With r²SCAN, we obtain for interstitial B diffusion in cubic AlAs (path: the lowest for long-range travel, charge +1) (remark: not checked against measurements) a diffusion energy barrier of 0.34 eV.

With RPBE, we obtain for diffusion of the Co self-interstitial along the Σ9 (221)[1-10] symmetric tilt grain boundary in fluorite CoSi2 (remark: not checked against measurements) a diffusion barrier along [1-10] of 1.39 eV, a diffusion barrier along [11-4] of 1.63 eV, a lowest-direction migration energy relative to bulk of -0.94 eV and a migration barrier in the easiest direction minus the bulk's, plus the segregation energy of -0.99 eV.

With r²SCAN, we obtain for vacancy-assisted Mo migration in NiSi (Pnma, orthorhombic) (Ni-substitutional, in a pair with V_Ni, axes chosen so that c > a > b) (remark: not checked against measurements; activation energies built on it missed their lab check) a diffusion barrier along [010] of 2.03 eV, an E<sub>m</sub> (3D), upper bound of 2.64 eV and a highest transition-state energy among the impurity hops, referenced to the ground-state impurity–vacancy complex of 2.03 eV.

Calculations on interstitial H diffusion in zinc blende GaAs (F-43m, cubic) (path: the lowest for long-range travel, charge +1) with HSE06 yield a diffusion energy barrier of 0.72 eV.

With HSE06, we obtain for interstitial He diffusion in ordered Hf<sub>0.5</sub>Zr<sub>0.5</sub>O<sub>2</sub> (Pc, monoclinic) (an ordered alloy, path: the lowest for long-range travel within one plane, charge 0) (remark: not checked against measurements) a diffusion energy barrier of 1.47 eV.

With PBEsol, we obtain for Al_Os-V_Os pair in Os<sub>2</sub>Al<sub>3</sub> (I4/mmm, tetragonal) (remark: the same calculation in r2SCAN missed its lab check on diffusion in compounds; uses lower magnetic states in which it wasn't relaxed) a migration barrier perpendicular to the c axis of 2.14 eV, a basal-plane diffusion activation energy Q, E<sub>f</sub> + E<sub>m</sub>, stoichiometric composition at 300 °C of 5.05 eV and an activation energy for basal migration, measured from the lowest-lying metastable configuration on the path of 1.96 eV.

Calculations on the V adatom on Al-terminated D022 Al3V(101) (ideal cut, lowest-energy termination) with r²SCAN (remark: this method missed its lab check on pure metals' adatoms; its lowest form is V on Al's site plus Al adatom; uses lower magnetic states in which it wasn't relaxed; this ideal face wouldn't be stable in equilibrium) yield a diffusion barrier E<sub>m</sub> along [010] of 1.39 eV, a sum of formation and migration energies for diffusion along [010], stoichiometric composition at 300 °C of 1.64 eV and an E‡ for migration parallel to [010], relative to the unreconstructed defect configuration of 0.89 eV.

With r²SCAN, we obtain for vacancy-mediated Re self-diffusion in Re (P6<sub>3</sub>/mmc, hexagonal) (host-atom diffusion) (remark: not checked against measurements) an E<sub>m</sub> (3D) of 1.67 eV.

Calculations on the Si vacancy (V<sub>Si</sub>) in CoSi (P2<sub>1</sub>3, cubic) with RPBE (remark: the same calculation in r2SCAN missed its lab check on diffusion in compounds) yield a diffusion energy barrier of 0.92 eV and an activation enthalpy of diffusion, ΔH<sub>f</sub> + ΔH<sub>m</sub>, at stoichiometry and 300 °C of 2.46 eV.

Calculations on diffusion of the Al vacancy along the coincidence interface of Al-terminated θ-CuAl2(001) with Ti(0001) (matched at 3:15 surface cells, rotated by 15°, Ti strained by 0.1% and -3.6%) with r²SCAN (remark: this method missed its lab check; an idealized interface; metastable, as the host can rebuild around the defect; the host has moments that may be an artifact; not relaxed in its magnetic state; the interface was relaxed in a higher electronic state) yield a diffusion barrier along [010] of 1.04 eV, a diffusion barrier along [-100] of 1.04 eV, a lowest-direction migration energy relative to bulk of 0.49 eV and a migration barrier in the easiest direction minus the bulk's, plus the segregation energy of -0.08 eV.

With PBEsol on r²SCAN geometries, we obtain for interstitial Co diffusion in TiSi<sub>2</sub> (Fddd, orthorhombic) (cell setting with a < b < c) (remark: not checked against measurements) an E<sub>m</sub> (3D) of 2.02 eV and a solution energy at the highest saddle point, relative to bulk Co of 2.72 eV.

With HSE06, we obtain for interstitial Mn diffusion in zinc blende Si<sub>0.5</sub>Ge<sub>0.5</sub> (F-43m, cubic) (an ordered alloy, path: the lowest for long-range travel, charge +1) (remark: not checked against measurements) a diffusion energy barrier of 0.53 eV, a migration volume (positive if pressure raises the barrier) of 5.7 Å³, a strain derivative of the migration barrier for biaxial strain in the (001) plane (tensile positive), minimum over orientations of -43 meV/%, a rate of change of the diffusion barrier with equibiaxial tensile strain in the (001) plane, highest value over orientations of -37 meV/%, a lower limit over orientations of the slope of hopping barrier versus tensile strain, uniaxial loading along [110] of -40 meV/% and a highest change in migration barrier per unit tensile strain over all orientations, uniaxial stress along [110] of 4 meV/%.